DFT results

interstitial Hf in amorphous TaC, seeded in the largest open-volume sites and relaxed, site-averaged
functional: RPBE on r2SCAN geometries
remark: the same calculation in r2SCAN missed its lab check; a learned potential made the glass; the glass settled further at some sites; single hops understate the barrier to diffusion
migration barrier of the lowest-energy single hop, relative to its starting site: 1.92 eV
E_sol at the saddle point of the easiest hop, referenced to bulk Hf: 0.19 eV

an extra Re atom in amorphous Ru70Ta30, relaxed from the largest voids, mean over sites
functional: RPBE on r2SCAN geometries
remark: the same calculation in r2SCAN missed its lab check; a learned potential made the glass; single hops understate the barrier to diffusion
migration barrier of the lowest-energy single hop, relative to its starting site: 1.53 eV

an extra Pd atom in amorphous TiSi, relaxed from the largest voids, mean over sites
functional: r2SCAN meta-GGA
remark: this method missed its lab check; a learned potential made the glass; single hops understate the barrier to diffusion
migration barrier of the lowest-energy single hop, relative to its starting site: 1.25 eV
E_sol at the saddle point of the easiest hop, referenced to bulk Pd: 0.53 eV

an extra Y atom in amorphous Zr41Si11N48, relaxed from the largest voids, mean over sites
functional: r2SCAN meta-GGA
remark: this method missed its lab check; a learned potential made the glass; other atoms move most in some hops; single hops understate the barrier to diffusion
migration barrier of the lowest-energy single hop, relative to its starting site: 1.80 eV

interstitial Sn in amorphous Ni₅₀Ta₅₀, seeded in the largest open-volume sites and relaxed, site-averaged
functional: RPBE on r2SCAN geometries
remark: the same calculation in r2SCAN missed its lab check; a learned potential made the glass; some hops end in hardly any well; single hops understate the barrier to diffusion
migration barrier of the lowest-energy single hop, relative to its starting site: 1.54 eV

an extra Y atom in amorphous Ti35Al15N50, relaxed from the largest voids, mean over sites
functional: r2SCAN meta-GGA
remark: this method missed its lab check; a learned potential made the glass; the glass settled further at some sites; other atoms move most in some hops; single hops understate the barrier to diffusion
migration barrier of the lowest-energy single hop, relative to its starting site: 1.94 eV
E_sol at the saddle point of the easiest hop, referenced to bulk Y: 0.74 eV

an extra Ti atom in amorphous Mo2C, relaxed from the largest voids, mean over sites
functional: PBEsol on r2SCAN geometries
remark: the same calculation in r2SCAN missed its lab check; a learned potential made the glass; single hops understate the barrier to diffusion
migration barrier of the lowest-energy single hop, relative to its starting site: 1.94 eV
E_sol at the saddle point of the easiest hop, referenced to bulk Ti: 1.76 eV

an extra Be atom in amorphous TiN, relaxed from the largest voids, mean over sites
functional: PBEsol on r2SCAN geometries
remark: the same calculation in r2SCAN missed its lab check; a learned potential made the glass; single hops understate the barrier to diffusion
migration barrier of the lowest-energy single hop, relative to its starting site: 1.12 eV
E_sol at the saddle point of the easiest hop, referenced to bulk Be: 0.64 eV

an extra Sn atom in amorphous Hf41Si11N48, relaxed from the largest voids, mean over sites
functional: RPBE on r2SCAN geometries
remark: the same calculation in r2SCAN missed its lab check; a learned potential made the glass; other atoms move most in some hops; single hops understate the barrier to diffusion
migration barrier of the lowest-energy single hop, relative to its starting site: 1.04 eV
E_sol at the saddle point of the easiest hop, referenced to bulk Sn: 2.57 eV

interstitial V in amorphous Cu₅₀Ta₅₀, seeded in the largest open-volume sites and relaxed, site-averaged
functional: r2SCAN meta-GGA
remark: this method missed its lab check; a learned potential made the glass; single hops understate the barrier to diffusion
migration barrier of the lowest-energy single hop, relative to its starting site: 1.00 eV

interstitial Ge in amorphous W₂C, seeded in the largest open-volume sites and relaxed, site-averaged
functional: r2SCAN meta-GGA
remark: this method missed its lab check; a learned potential made the glass; single hops understate the barrier to diffusion
migration barrier of the lowest-energy single hop, relative to its starting site: 2.36 eV

interstitial V in amorphous TaC, seeded in the largest open-volume sites and relaxed, site-averaged
functional: PBEsol on r2SCAN geometries
remark: the same calculation in r2SCAN missed its lab check; a learned potential made the glass; the glass settled further at some sites; single hops understate the barrier to diffusion
migration barrier of the lowest-energy single hop, relative to its starting site: 1.76 eV

an extra Sb atom in amorphous Ti35Al15N50, relaxed from the largest voids, mean over sites
functional: RPBE on r2SCAN geometries
remark: the same calculation in r2SCAN missed its lab check; a learned potential made the glass; other atoms move most in some hops; single hops understate the barrier to diffusion
migration barrier of the lowest-energy single hop, relative to its starting site: 2.35 eV
E_sol at the saddle point of the easiest hop, referenced to bulk Sb: 4.06 eV

interstitial Hf in amorphous Ta₅₀Si₂₀N₃₀, seeded in the largest open-volume sites and relaxed, site-averaged
functional: r2SCAN meta-GGA
remark: this method missed its lab check; a learned potential made the glass; other atoms move most in some hops; a lower path may be missing; single hops understate the barrier to diffusion
migration barrier of the lowest-energy single hop, relative to its starting site: 2.57 eV

interstitial Bi in amorphous Ni₆₀Nb₄₀, seeded in the largest open-volume sites and relaxed, site-averaged
functional: r2SCAN meta-GGA
remark: this method missed its lab check; a learned potential made the glass; some hops end in hardly any well; single hops understate the barrier to diffusion
migration barrier of the lowest-energy single hop, relative to its starting site: 1.46 eV

interstitial Re in amorphous Ni₅₀Ta₅₀, seeded in the largest open-volume sites and relaxed, site-averaged
functional: RPBE on r2SCAN geometries
remark: the same calculation in r2SCAN missed its lab check; a learned potential made the glass; single hops understate the barrier to diffusion
migration barrier of the lowest-energy single hop, relative to its starting site: 1.28 eV

an extra B atom in amorphous Ti47N33O20, relaxed from the largest voids, mean over sites
functional: PBEsol on r2SCAN geometries
remark: the same calculation in r2SCAN missed its lab check; a learned potential made the glass; some hops don't start from their lowest state; single hops understate the barrier to diffusion
migration barrier of the lowest-energy single hop, relative to its starting site: 1.03 eV
E_sol at the saddle point of the easiest hop, referenced to bulk B: 1.70 eV

an extra Be atom in amorphous MoN, relaxed from the largest voids, mean over sites
functional: RPBE on r2SCAN geometries
remark: the same calculation in r2SCAN missed its lab check; a learned potential made the glass; single hops understate the barrier to diffusion
migration barrier of the lowest-energy single hop, relative to its starting site: 0.74 eV

an extra Pt atom in amorphous TiB2, relaxed from the largest voids, mean over sites
functional: RPBE on r2SCAN geometries
remark: the same calculation in r2SCAN missed its lab check; a learned potential made the glass; the glass settled further at some sites; single hops understate the barrier to diffusion
migration barrier of the lowest-energy single hop, relative to its starting site: 1.95 eV

interstitial Bi in amorphous W₃₉Si₂₃N₃₈, seeded in the largest open-volume sites and relaxed, site-averaged
functional: r2SCAN meta-GGA
remark: this method missed its lab check; a learned potential made the glass; the glass settled further at some sites; single hops understate the barrier to diffusion
migration barrier of the lowest-energy single hop, relative to its starting site: 1.92 eV

interstitial Bi in amorphous W₃₆Si₁₄N₅₀, seeded in the largest open-volume sites and relaxed, site-averaged
functional: r2SCAN meta-GGA
remark: this method missed its lab check; a learned potential made the glass; a lower path may be missing; the glass settled further at some sites; single hops understate the barrier to diffusion
migration barrier of the lowest-energy single hop, relative to its starting site: 2.34 eV

interstitial Pd in amorphous Ta₃₉Al₁₄N₄₇, seeded in the largest open-volume sites and relaxed, site-averaged
functional: PBEsol on r2SCAN geometries
remark: the same calculation in r2SCAN missed its lab check; a learned potential made the glass; other atoms move most in some hops; single hops understate the barrier to diffusion
migration barrier of the lowest-energy single hop, relative to its starting site: 1.00 eV
E_sol at the saddle point of the easiest hop, referenced to bulk Pd: 1.77 eV

an extra P atom in amorphous Ni60Nb40, relaxed from the largest voids, mean over sites
functional: r2SCAN meta-GGA
remark: this method missed its lab check; a learned potential made the glass; single hops understate the barrier to diffusion
migration barrier of the lowest-energy single hop, relative to its starting site: 1.10 eV

interstitial K in amorphous NbN, seeded in the largest open-volume sites and relaxed, site-averaged
functional: RPBE on r2SCAN geometries
remark: the same calculation in r2SCAN missed its lab check; a learned potential made the glass; some hops end in hardly any well; the glass settled further at some sites; single hops understate the barrier to diffusion
migration barrier of the lowest-energy single hop, relative to its starting site: 3.32 eV
E_sol at the saddle point of the easiest hop, referenced to bulk K: 6.00 eV

interstitial V in amorphous W₃₉Si₂₃N₃₈, seeded in the largest open-volume sites and relaxed, site-averaged
functional: RPBE on r2SCAN geometries
remark: the same calculation in r2SCAN missed its lab check; a learned potential made the glass; the glass settled further at some sites; single hops understate the barrier to diffusion
migration barrier of the lowest-energy single hop, relative to its starting site: 1.41 eV
E_sol at the saddle point of the easiest hop, referenced to bulk V: 1.06 eV

interstitial P in amorphous Ru₈₀P₂₀, seeded in the largest open-volume sites and relaxed, site-averaged
functional: r2SCAN meta-GGA
remark: this method missed its lab check; a learned potential made the glass; some hops don't start from their lowest state; other atoms move most in some hops; single hops understate the barrier to diffusion
migration barrier of the lowest-energy single hop, relative to its starting site: 0.85 eV

an extra La atom in amorphous Ru46W28N26, relaxed from the largest voids, mean over sites
functional: PBEsol on r2SCAN geometries
remark: the same calculation in r2SCAN missed its lab check; a learned potential made the glass; a lower path may be missing; single hops understate the barrier to diffusion
migration barrier of the lowest-energy single hop, relative to its starting site: 3.31 eV

interstitial K in amorphous TiN, seeded in the largest open-volume sites and relaxed, site-averaged
functional: r2SCAN meta-GGA
remark: this method missed its lab check; a learned potential made the glass; the glass settled further at some sites; single hops understate the barrier to diffusion
migration barrier of the lowest-energy single hop, relative to its starting site: 2.31 eV